{"compound": "PtTiS3O", "space_group": "Cm, no. 8", "method": "HSEsol", "remark": "doubtful: it includes the strain energy of another functional's geometry", "formation energy referenced to the I41md phases of TiPtO4 and TiPtS4 [meV atom⁻¹]": 76.80}
{"compound": "PtTiSO3", "space_group": "Cm, no. 8", "method": "r²SCAN", "remark": "doubtful: the cell and its end members may not have kept one structure", "formation energy referenced to the I41md phases of TiPtO4 and TiPtS4 [meV atom⁻¹]": 135.2}